Simulation summary

elementary step CF3C(O)CC(O)CF(O)O* + * → CF3C(O)CC(O)CFO* + O* on Cu(111) by rev-vdW-DF2 (remark: not checked against measurements) → ΔrE for separately adsorbed species -0.27 eV
reaction Ru(acac)* + H* → Ru* + Hacac* on Ru(10-15), Hacac: acetylacetone (enol), acac: acetylacetonate by optB88-vdW//rev-vdW-DF2 (remark: this method puts whole depositions too far uphill) → ΔrE for separately adsorbed species 0.53 eV
the reaction SiCl* → Cl* + Si* on Rh(111) by rev-vdW-DF2 (remark: not checked against measurements) → ΔrE for separately adsorbed species 0.05 eV
dissociation of adsorbed CHCHCHCCH into adsorbed CHCHCHC and CH on the Si-terminated CoSi2(111) surface by optB88-vdW//rev-vdW-DF2 (remark: not checked against measurements) → ΔrE for separately adsorbed species 1.55 eV
CH2CC* + O* -> CHCC* + OH* on Mo (111) by RPBE//rev-vdW-DF2 (remark: not checked against measurements) → ΔrE for separately adsorbed species 0.46 eV
CH3NC(CH3)(O)NCH3* → Me-amd* + O* on the Ni(111) surface, Me-amd: N,N'-dimethylacetamidinate by RPBE//rev-vdW-DF2 (remark: not checked against measurements) → ΔrE for separately adsorbed species -1.43 eV
*RuCl2(CO)3 + *AlH3 → *RuCl(CO)3 + *AlH3Cl on Al-terminated RuAl(100) by r2SCAN+rVV10//rev-vdW-DF2 (remark: this method puts whole depositions too far uphill) → ΔrE for separately adsorbed species -1.23 eV
Ge(111), with one Cl on each top Ge atom, etch step (*Ge)2GeCl2 → the surface without it + GeCl2(g) (GeCl2 leaving; once the site has reacted with 1 HCl), 1.25 nm² cell by r2SCAN+rVV10 (remark: not checked against measurements; includes the strain of a crowded layer) → ΔE to the adsorbed final state, prior to desorption 0.79 eV